DFT (r2SCAN) run on Co6Si2B in P-62m finished: cobalt 3d occupation number per atom = 7.9, barycentre of the filled part of the Co 3d band referenced to the Fermi energy = -2.51 eV, silicon 3p occupation number per atom = 3.1, barycentre of the filled part of the Si 3p band referenced to the Fermi energy = -5.06 eV, boron 2p occupation number per atom = 2.8, barycentre of the filled part of the B 2p band referenced to the Fermi energy = -4.82 eV
DFT (r2SCAN) run on SnNa in I41/acd finished: tin 5s occupation number per atom = 1.6, VBM-referenced center of mass of the occupied Sn 5s partial DOS = -6.54 eV, tin 5p occupation number per atom = 2.9, VBM-referenced center of mass of the occupied Sn 5p partial DOS = -2.00 eV
DFT (r2SCAN) run on Sc3FeGa5 in Amm2 finished: gallium 4p occupation number per atom = 2.4, barycentre of the filled part of the Ga 4p band referenced to the Fermi energy = -3.14 eV
DFT (r2SCAN) run on AgCuNi2Sc4 in R-3m finished: silver 4d occupation number per atom = 9.7, barycentre of the filled part of the Ag 4d band referenced to the Fermi energy = -5.73 eV